PET-OMat-S (machine-learned potential) run on ScPd2Cu (P4/mmm) finished: volume = 15.4 Å³/atom
WC run on Rb2KTeH (P4/mmm) finished: lowest optical phonon at the zone centre (negative if imaginary) = 43.20 cm⁻¹
LDA run on TiTaCuC (R3m) finished: density of states within about 0.2 eV of the Fermi level = 0.532 states/eV per atom, mean Fermi velocity = 2.406 10⁵ m/s
HSE run on CoSi (Pnma), +2.4% biaxial strain in the (001) plane finished: density of states within about 0.2 eV of the Fermi level = 0.246 states/eV per atom, energy relative to the unstrained cell = 15.43 meV/atom, mean in-plane stress, positive in tension = 8.913 GPa